First-principles data

| compound | functional | remark | result |
|---|---|---|---|
| a-Al25.6Hf7.1Si4.9O62.4 | r²SCAN+rVV10 | a learned potential made the glass | average Born dynamical charge of aluminum 2.82 e; average Born dynamical charge of hafnium 4.46 e; average Born dynamical charge of oxygen -1.92 e; average Born dynamical charge of silicon 3.24 e |
| amorphous germanium-silicon-tellurium (26 at.% Ge, 39 at.% Si and 35 at.% Te) | r²SCAN+rVV10 | a learned potential made the glass; this method failed its lab check; its conductivities tend to be low | kAF (T = 300 K) 0.178 W/m-K; α(300 K) 0.133 mm²/s |